{"compound": "Ag5BiS5", "space_group": "C2/m", "method": "HSE06", "calculated band gap with spin-orbit coupling [eV]": 0.00}
{"compound": "monoclinic Fr2LiCoF6", "space_group": "C2/m, No. 12", "method": "r2SCAN+U", "mean Bader basin volume (Fr) [Å³]": 35.7, "mean Bader basin volume (Li) [Å³]": 3.5, "mean Bader basin volume (Co) [Å³]": 7.3, "mean Bader basin volume (F) [Å³]": 15.1}
{"compound": "tetragonal Cu2TiSb", "space_group": "P4/mmm, No. 123", "method": "r2SCAN", "colour CIELAB (L*)": 73, "colour CIELAB (a*)": 4, "colour CIELAB (b*)": -2, "colour CIELAB (C*)": 4}
{"compound": "monoclinic Rb3LiOsO4", "space_group": "C2/c, No. 15", "method": "r2SCAN", "distance to the next valence band of its spin [eV]": 0.00}